According to HSE06 hybrid DFT, KCuBi2O2Se2 (P-4m2) (on the lattice of AgCuBi2O2Se2) has a theoretical E<sub>g</sub> of 1.59 eV.